crystal	space group	system	method	remark	result
triclinic Ru<sub>2</sub>VO<sub>5</sub>	P-1, No. 2	-	r2SCAN+U	the magnetic order is undecided	largest atomic moment 0.78 μB; magnetisation 0.06 T; size of the spin polarisation at Fermi level 100 %; lead of parallel spins over the best other order -16 meV per magnetic atom
rhombohedral VTcO<sub>3</sub>	R3c, No. 161	(11-23) face	r²SCAN	-	surface energy 1.77 J/m²